When a vacancy on C's site in 3C-SiC in F-43m (charge +2, no free-carrier scattering) is calculated with r²SCAN + T-matrix and Boltzmann transport (remark: this method missed its lab check on dopants that give free carriers; the defect's scattering is probably a little low; may not be converged in the phonon mesh; a lower structure may have been missed; this charge state may not be the stable one), the number density of defects degrading the 300 K lattice thermal conductivity by 10% is 3.9e+18 cm⁻³ and the number density of defects degrading the 300 K lattice thermal conductivity by 50% is 7.6e+19 cm⁻³. When interstitial H in sapphire (Al2O3) (charge state -1, free-carrier scattering neglected, directionally averaged) is calculated with HSE06 (partly with r²SCAN force constants) + T-matrix and Boltzmann transport (remark: the same calculation in r2SCAN missed its lab check on dopants that give free carriers; the defect's scattering is probably a little low), the number density of defects degrading the 300 K lattice thermal conductivity by 10% is 6.6e+19 cm⁻³. We ran PBEsol (partly with r²SCAN force constants) + T-matrix and Boltzmann transport on interstitial Na in BN in F-43m (charge +1, no free-carrier scattering) (remark: the same calculation in r2SCAN missed its lab check on dopants that give free carriers; the defect's scattering is probably a little low) and found that its number density of defects degrading the 300 K lattice thermal conductivity by 10% is 3.1e+18 cm⁻³ and its number density of defects degrading the 300 K lattice thermal conductivity by 50% is 4.6e+19 cm⁻³. We ran PBEsol (partly with r²SCAN force constants) + T-matrix and Boltzmann transport on a vacancy on O's site in ZnInGaO4 in R3m (ordered model, (3 Ga + 1 Zn)-coordinated O site, neutral, averaged over directions) (remark: the same calculation in r2SCAN missed its lab check; the real, disordered material conducts heat much less well; a lower structure may have been missed; this charge state may not be the stable one) and found that its number density of defects degrading the 300 K lattice thermal conductivity by 10% is 5.7e+19 cm⁻³. We ran HSE06 (partly with r²SCAN force constants) + T-matrix and Boltzmann transport on Cr on Al's site in wurtzite AlN in P63mc (charge +1, 2 unpaired electrons, no free-carrier scattering, averaged over directions) (remark: the same calculation in r2SCAN missed its lab check on dopants that give free carriers; the defect's scattering is probably a little low; leaves out scattering by the defect's spin or reorientation) and found that its number density of defects degrading the 300 K lattice thermal conductivity by 10% is 1.3e+19 cm⁻³ and its number density of defects degrading the 300 K lattice thermal conductivity by 50% is 2.1e+20 cm⁻³. We ran HSE06 (partly with r²SCAN force constants) + T-matrix and Boltzmann transport on interstitial Li in alpha-Ga2O3 in R-3c, rhombohedral (charge state +1, free-carrier scattering neglected, directionally averaged) (remark: the same calculation in r2SCAN missed its lab check on dopants that give free carriers; the defect's scattering is probably a little low) and found that its number density of defects degrading the 300 K lattice thermal conductivity by 10% is 1.8e+20 cm⁻³. We ran r²SCAN + T-matrix and Boltzmann transport on Li on C's site in C in Fd-3m (charge +1, 2 unpaired electrons, Li relaxed off the site, no free-carrier scattering) (remark: this method missed its lab check on dopants that give free carriers; leaves out scattering by the defect's spin or reorientation; rough, as an atom is too loosely held to be harmonic) and found that its number density of defects degrading the 300 K lattice thermal conductivity by 10% is 1.8e+18 cm⁻³ and its number density of defects degrading the 300 K lattice thermal conductivity by 50% is 2.5e+19 cm⁻³. We ran HSE06 (partly with r²SCAN force constants) + T-matrix and Boltzmann transport on B on Mg's site in MgO in Fm-3m (charge +1, B relaxed off the site, no free-carrier scattering) (remark: the same calculation in r2SCAN missed its lab check on dopants that give free carriers; the defect's scattering is probably a little low) and found that its number density of defects degrading the 300 K lattice thermal conductivity by 10% is 2.9e+19 cm⁻³ and its number density of defects degrading the 300 K lattice thermal conductivity by 50% is 4.6e+20 cm⁻³. When interstitial N in ZB GaAs (q = -1, no scattering by free electrons or holes) is calculated with HSE06 (partly with r²SCAN force constants) + T-matrix and Boltzmann transport (remark: the same calculation in r2SCAN missed its lab check on dopants that give free carriers; the defect's scattering is probably a little low; from a small supercell, whose images affect the defect strongly; rough, as an atom is too loosely held to be harmonic), the number density of defects degrading the 300 K lattice thermal conductivity by 10% is 3.4e+18 cm⁻³ and the number density of defects degrading the 300 K lattice thermal conductivity by 50% is 6.8e+19 cm⁻³.